Q: What does r2SCAN meta-GGA give for C substituting for O together with added H near the amorphous SiO2/amorphous InGaZnO4 interface (structural model 2) (6.6 Å into the amorphous InGaZnO4 from interface 1) (remark: one site in one model; one charge is only metastable; the defect moves or rebonds away from this site; a nearby site is lower; a lower state of another sort isn't counted; includes a wider rearrangement of the stack; an unsure charge correction; its depth differs with its charge; the same calculation in HSE06 missed its lab check)?
A: The thermodynamic transition level ε(+4/+3) relative to the valence band maximum of amorphous InGaZnO4 is 5.12 eV.

Q: What does HSE06 hybrid DFT give for V_O–S complex near the a-Al2O3/a-InGaZnO4 interface (0.7 Å into the amorphous InGaZnO4 from interface 2) (remark: one site in one model; one charge is only metastable; the glass itself may hold the carrier; the passivant doesn't stay bonded at the defect; includes a wider rearrangement of the stack; an unsure charge correction; its depth differs with its charge; this method missed its lab check)?
A: The thermodynamic transition level ε(+6/+5) relative to the valence band maximum of amorphous InGaZnO4 is 3.48 eV.

Task: estimate the HSE06 hybrid DFT result for Sn_Ga defect near the interface between amorphous HfO2 and the amorphous InGaZnO4 beneath it (1.2 Å into the amorphous InGaZnO4 from interface 1) (remark: one site in one model; one charge is only metastable; includes a wider rearrangement of the stack; an unsure charge correction; this method missed its lab check).
Answer: thermodynamic transition level ε(+1/0) relative to the valence band maximum of amorphous InGaZnO4 4.98 eV and thermodynamic transition level ε(+1/-1) relative to the valence band maximum of amorphous InGaZnO4 3.66 eV